Computed values

| Formula | Case | Method | Remark | Result |
|---|---|---|---|---|
| a-SiO₂ with an OH site density of 4.1 sites/nm² | reaction O-[C8H11O2Si]* + Ru(EtCp)2 → O-Ru(EtCp)* + [C8H11O2Si]EtCp (Ru(EtCp)2 = bis(ethylcyclopentadienyl)ruthenium) at a full inhibitor layer of trimethoxy(phenyl)silane (bound by SiPh(OMe)3 + H* → SiC8H11O2* + CH4O; 2.1 per nm²), 1.45 nm² periodic slab, gas held at 10 Pa | transition-state theory on r2SCAN+rVV10 | not checked against measurements; a higher saddle may lie on the way; from a constrained structure, not a true saddle; one patch of a glass that a learned potential made; the separated products may be too high; the slab has a lower form; with estimated vibrations | log10 of the net rate per site in s⁻¹ at 150 °C, ignoring competing reactions -42.4; log10 of the net rate per site in s⁻¹ at 250 °C, ignoring competing reactions -34.9; log10 of the net rate per site in s⁻¹ at 350 °C, ignoring competing reactions -29.8 |
| bare W(110) | reaction [C2H5O]* + HfCp2Me2 → Me* + [C2H5O]Hf(C5H5)2Me (HfCp2Me2 = bis(cyclopentadienyl)dimethylhafnium) at a full inhibitor layer of ethanol (bound by EtOH → C2H5O* + ½ H2; 6.7 per nm²), less one molecule per cell,, 1.48 nm² cell, gas at 10 Pa | transition-state theory on optB88-vdW//r2SCAN+rVV10 | not checked against measurements; a higher saddle may lie on the way; an inhibitor lifts off the surface, over an unknown barrier; from a constrained structure, not a true saddle; includes a rearrangement of the surface; the reference layer relaxed to a lower form; the separated products may be too high; the top may be a constrained point on the way into the layer; with estimated vibrations | log10 of the net rate per site in s⁻¹ at 150 °C, ignoring competing reactions -21.8; log10 of the net rate per site in s⁻¹ at 250 °C, ignoring competing reactions -18.4; log10 of the net rate per site in s⁻¹ at 350 °C, ignoring competing reactions -16.1 |
| bare ruthenium(0001) | reaction Ru(chd)(CO)3 → C9H7O3Ru* + H* (by C-H scission; Ru(chd)(CO)3 = tricarbonyl(1,3-cyclohexadiene)ruthenium) at a full inhibitor layer of butanal (bound by butanal → C4H7O* + ½ H2; 3.8 per nm²), less one molecule per cell,, 1.57 nm² periodic slab, gas held at 10 Pa | transition-state theory on rev-vdW-DF2//r2SCAN+rVV10 | not checked against measurements; an unconfirmed saddle; assumes that the H is carried off; the inhibitors move aside, over an unknown barrier; with estimated vibrations | log10 of the net rate per site in s⁻¹ at 150 °C, ignoring competing reactions -4.3; log10 of the net rate per site in s⁻¹ at 250 °C, ignoring competing reactions -4.2; log10 of the net rate per site in s⁻¹ at 350 °C, ignoring competing reactions -4.1 |
| amorphous Si₃N₄, surface groups: 4.3 NH₂/nm² + 4.3 NH/nm² | reaction [C2H3O2]* + MoO2Cl2 → Cl* + [C2H3O2]MoO2Cl at a full inhibitor layer of acetic acid (bound by AcOH + NH2* → C2H3O2* + NH3; 4.3 per nm²), 1.16 nm² periodic slab, gas held at 10 Pa | transition-state theory on HSE06-D3(BJ)//r2SCAN+rVV10 | not checked against measurements; from a constrained structure, not a true saddle; its edge-sharing tetrahedra may be unusually reactive; one patch of a glass that a learned potential made; the slab has a lower form; with estimated vibrations | log10 of the net rate per site in s⁻¹ at 250 °C, ignoring competing reactions -9.6; log10 of the net rate per site in s⁻¹ at 400 °C, ignoring competing reactions -7.5; log10 of the net rate per site in s⁻¹ at 550 °C, ignoring competing reactions -6.1 |